HSE gives KTaSe<sub>2</sub> in #187 a magnetic moment of 0.00 Bohr magnetons per atom.

r²SCAN gives Y<sub>3</sub>Sc<sub>2</sub>Si<sub>3</sub> in #193 a density of 4.06 g/cm^3, a signed distance to the hull of all other phases (positive above) of 3 meV/atom, a cohesive energy of the solid of 5.09 eV atom⁻¹ and a DOS at E<sub>F</sub> of 0.59 per eV per atom.

r2SCAN+rVV10 gives Li<sub>2</sub>ZnGa in #166 a mean atomic volume of 14.1 A^3/atom.

rev-vdW-DF2 predicts that TiMoS<sub>5</sub> in #31 has an enthalpy of formation of -1.00 eV atom⁻¹.

r2SCAN+rVV10 predicts that CsSnSe3 in P-1 has a m<sub>h</sub>* along the heaviest direction of 4.11 m_0, a VB1–VB2 splitting at the VBM of 0.61 eV, a smallest vertical gap to the next band up among states near the conduction band edge of 0.77 eV, a minimum splitting between the top two valence bands near the VBM of 0.25 eV and a heaviest directional mass among electrons and holes of 4.11 m_0.

r2SCAN+rVV10 predicts that Y<sub>2</sub>Tl in #194 has a transport spin polarization (negative if minority spins dominate) of 47 %, a r.m.s. velocity on the Fermi surface of 2.88 10⁵ m/s, a lowest plasma frequency ω<sub>p</sub> along any direction of 2.22 eV, a ρλ product of 25.9 10⁻¹⁶ Ω m², a resistivity × electron MFP, best axis of 20.0 10⁻¹⁶ Ω m² and a ρλ along the worst axis of 30.3 10⁻¹⁶ Ω m².

Boltzmann equation in PET-MAD, on a structure that the potential relaxed and DFT didn't gives BiAlO<sub>4</sub> in #109 (temperature: 300) a mean phonon thermal conductivity κ<sub>ph</sub> at 300 K from the Peierls-Boltzmann equation with a learned interatomic potential of 10.77 W m⁻¹ K⁻¹, a lattice thermal conductivity along the most conductive direction at 300 K from the Boltzmann transport equation with a machine-learned potential of 14.58 W m⁻¹ K⁻¹, a lowest principal lattice thermal conductivity (LTC) at 300 K from a phonon BTE calculation with a machine learning potential (MLP) of 8.86 W m⁻¹ K⁻¹, a ratio of largest to smallest principal lattice thermal conductivity at 300 K from the phonon Boltzmann equation with a machine-learnt potential of 1.65, an average lattice thermal conductivity without isotope scattering at 300 K from the Boltzmann transport equation with a machine-learned interatomic potential of 10.77 W m⁻¹ K⁻¹ and a MLIP-BTE average phonon linewidth normalized by frequency at 300 K of 1.7 %.

r2SCAN with independent particles and HSE06's gap predicts that cubic BAs (gap: HSE06, wavelength: 589, thickness: 500) has a difference in optical absorption threshold between polarizations of 0.00 eV, a linear absorption coefficient at a wavelength of 589 nm of 0.00 per μm, a theoretical maximum solar cell efficiency for a film 500 nm thick of 0.0 % and an independent-particle electronic dielectric constant of 8.50.

r²SCAN predicts that CdGeN2 in P41212 has a density of 6.56 g/cm^3, a signed distance to the hull of all other phases (positive above) of 46 meV/atom and a cohesive energy of the solid of 3.69 eV atom⁻¹.

GGA-PBE gives Zn<sub>2</sub>AlPS<sub>2</sub> in #160 a calculated direct band gap of 1.88 eV.

HISS predicts that Te6O11Cl2 in P21 has a HISS-predicted energy gap of 4.70 eV and a calculated excess of the smallest direct bandgap over the fundamental bandgap at the HISS level of 0.04 eV.

r²SCAN predicts that WTeSe in Pnma has a static ε<sub>r</sub> of 12.4.

rev-vdW-DF2 gives demicheleite-(Br) (BiSBr) a calculated E<sub>g</sub> of 1.87 eV. Experiment gives it an optical gap of 1.96 eV (optical absorption).

r2SCAN, of the electrons alone, at long wavelengths gives Li<sub>2</sub>HPO<sub>4</sub> in #4 an index of refraction of 1.510 and a birefringence of 0.043.

HSE predicts that Cs<sub>2</sub>Ti<sub>2</sub>O<sub>5</sub> in #12 has an enthalpy of formation of -2.75 eV atom⁻¹.

rev-vdW-DF2 predicts that In<sub>2</sub>NbMoS<sub>4</sub> in #25 has a mean atomic volume of 20.6 A^3/atom.

r2SCAN+rVV10 predicts that Li<sub>3</sub>PO<sub>2</sub>S<sub>2</sub> in #61 has a mean atomic volume of 13.7 A^3/atom.

r2SCAN+rVV10 gives LiGeAsTe<sub>3</sub> in #156 a lowest zone-center optical phonon frequency of 15 1/cm and a highest zone-centre vibrational frequency including the LO shift of 290 1/cm.

isotropic Eliashberg theory in PBEsol predicts that IrInSn in #216 has an isotropic Eliashberg T<sub>c</sub> of 1.2 K.

r²SCAN gives MgSnGeO5 in C2/c an enthalpy of formation of -2.11 eV atom⁻¹.

r²SCAN gives RbBiO<sub>2</sub> in #15 an enthalpy of formation of -1.45 eV atom⁻¹.

r²SCAN gives Cs<sub>3</sub>BiBr<sub>6</sub> in #84 (remark: without LO-TO splitting) a top zone-centre optical mode of 155 1/cm.

r2SCAN+rVV10 predicts that CsZr<sub>2</sub>Se<sub>4</sub> in #11 has a density of 4.79 g/cm^3, a signed distance to the hull of all other phases (positive above) of -29 meV/atom, a cohesive energy of the solid of 5.02 eV atom⁻¹ and a DOS at E<sub>F</sub> of 0.37 per eV per atom.

GGA-PBEsol gives B11 TiAg a phonon-limited electrical resistivity at 300 K in the lowest-resistivity direction of 9.12 uOhm cm, a ratio of the largest to the smallest principal resistivity of 1.67, a ρ<sub>ph</sub>(77 K) from Ziman's resistivity formula of 1.67 uOhm cm, a relative temperature coefficient of the electron-phonon resistivity, d(ln ρ)/dT, at 300 K of 0.36 % per K, a Drude relaxation time at 300 K of 25.0 fs and a DFT-PBEsol intraband plasma frequency of 4.32 eV.

HSE predicts that KCdZn<sub>3</sub>P<sub>3</sub> in #160 has a calculated direct band gap of 0.59 eV.

r²SCAN gives TiCoRhBe in #216 a mean atomic volume of 11.8 A^3/atom.

rev-vdW-DF2 predicts that Pb3InPSe3 in R3m has a mean atomic volume of 28.9 A^3/atom.

r²SCAN predicts that HfReN in #129 has an enthalpy of formation of -1.29 eV atom⁻¹.

r2SCAN+D4 predicts that HgTi(BO<sub>3</sub>)<sub>2</sub> in #148 has a magnetic moment of 0.00 Bohr magnetons per atom.

r²SCAN gives K<sub>5</sub>BiMoO<sub>4</sub> in #4 a density of 3.22 g/cm^3, a signed distance to the hull of all other phases (positive above) of 10 meV/atom and a cohesive energy of the solid of 3.77 eV atom⁻¹.

time-dependent LDA gives RaBe2S3 in Cmcm a main EELS peak energy (TDDFT) of 22.1 eV.

r²SCAN gives Na<sub>2</sub>O<sub>2</sub> in #189 a high-frequency dielectric constant of 2.36.